Simulation summary

LAK run on an O vacancy in a stack of monoclinic ZrO2(010) between TiN(001) electrodes, 4.3 Å from the electrode's outer plane at interface 2, in the monoclinic ZrO2, at a site bonded to 3 Zr, 9.2×10¹³ per cm² (remark: one site in one model) finished: electron transfer to the electrode from the defect (QTAIM/Bader), number of electrons = 0.09